First-principles data

Crystal  System  Functional  Remark  Result
2×1-reconstructed Si(001) with all other surface sites terminated by Cl  reaction AlCl3(g) → AlCl2* + Cl* (dissociative adsorption) at the two atoms of one dimer (bare Si and bare Si), 2.36 nm² cell  HSE06-D3(BJ)//r2SCAN+rVV10 with a ωB97M-V cluster correction  not checked against measurements  adsorption energy before reaction (negative if bound) -2.03 eV; reaction energy (from the separated reactants to the product) -2.03 eV
hydroxylated (101) surface of α-cristobalite SiO2, 4.9 OH nm⁻², all single silanols  reaction O-SiH2I* + H2O → O-SiH2(OH)* + HI (co-reactant's ligand exchange; following O-H* + SiH2I2 → O-SiH2I* + HI; the grafted Si is bonded to one O of the surface), 1.63 nm² cell  ωB97M-V//r2SCAN+rVV10  not checked against measurements  adsorption energy before reaction (negative if bound) -0.68 eV; reaction energy (from the separated reactants to the separated products) -0.45 eV; reaction energy (from the separated reactants to the adsorbed products, before desorption) -0.72 eV; desorption energy of the gaseous product 0.27 eV